First-principles data

compound, space group, case, method, remark, result
tr6-calcium disilicide, -, "Na on the Ca site (NaCa), site fraction 1/8", GGA-PBEsol, -, density of states within about 0.4 eV of the Fermi level 0.175 states/eV per atom
TaSiC2, P3m1, "Ga on the Si site (GaSi) (site 1 of 2), site fraction 1/8", r2SCAN meta-GGA, -, density of states within about 0.4 eV of the Fermi level 0.178 states/eV per atom
SnAuNi2, Fm-3m, "neutral vacancy on the Au sublattice (VAu), periodic cell with 32 atoms", PW91, -, density of states within about 0.4 eV of the Fermi level 0.593 states/eV per atom
Be2CaGe2, Cmme, "Al on the Ge site (AlGe) (4-fold site), site fraction 1/12", GGA-PBE, -, density of states within about 0.4 eV of the Fermi level 0.158 states/eV per atom
W2V2S5Te3, Cm, -, r2SCAN+D3(BJ), -, density of states within about 0.4 eV of the Fermi level 0.418 states/eV per atom
Ge4SnC3, P3m1, "neutral vacancy on the C sublattice (VC) (site 3 of 3), periodic cell with 32 atoms", GGA-PBE, doubtful, density of states within about 0.4 eV of the Fermi level 0.208 states/eV per atom
WTi3C2, Ima2, "neutral vacancy on the Ti sublattice (VTi) (site 2 of 2), periodic cell with 24 atoms", r2SCAN meta-GGA, -, density of states within about 0.4 eV of the Fermi level 0.539 states/eV per atom
Si6GeCSn4, C2, -, vdW-DF-cx, -, density of states within about 0.4 eV of the Fermi level 0.108 states/eV per atom
MoRuK2O6, P4/mmm, "neutral interstitial H (H_i), periodic cell with 30 atoms", GGA-PBEsol, -, density of states within about 0.4 eV of the Fermi level 0.312 states/eV per atom
Sc3TiN4, Pm-3m, "neutral N vacancy (next to 6 Sc), 32-atom cell", r2SCAN meta-GGA, -, density of states within about 0.4 eV of the Fermi level 0.205 states/eV per atom
AuBe5-type ZrNi5, F-43m, "Nb substituting for Zr, 1 in 4", GGA-PBE, doubtful, density of states within about 0.4 eV of the Fermi level 1.099 states/eV per atom; spin polarisation near the Fermi level -2.05 %; net spin moment of the cell 0.232 μB
Mo3W3CoIr, R3, -, GGA-PBE, -, density of states within about 0.4 eV of the Fermi level 1.125 states/eV per atom; spin polarisation near the Fermi level -6.70 %; largest spin moment on one atom 1.029 μB; energy of mixing from Mo6CoIr and W6CoIr in the Pm-3 structure -4.362 meV/atom
ordered LiMg0.75Hg0.25, Im-3m, -, GGA-PBEsol, -, density of states within about 0.4 eV of the Fermi level 0.398 states/eV per atom
Zn2AlMg5, Amm2, -, r2SCAN meta-GGA, -, density of states within about 0.4 eV of the Fermi level 0.328 states/eV per atom
ordered Ga0.25Al0.75As, C2/m, at a (11-20) biaxial strain of -1.2%, r2SCAN meta-GGA, -, density of states within about 0.4 eV of the Fermi level 0.241 states/eV per atom
ordered Si0.5Ge0.25Sn0.25, Pmma, "As on the Sn site (AsSn), doped with 25% arsenic", GGA-PBE, doubtful, density of states within about 0.4 eV of the Fermi level 0.225 states/eV per atom